First-principles data

Crystal  Space group  Method  Remark  Total-energy difference E − E_P21/c [meV per atom]
Pb2SnTiO6  No. 160  AM05  doubtful: it includes the strain energy of another functional's geometry  -1.86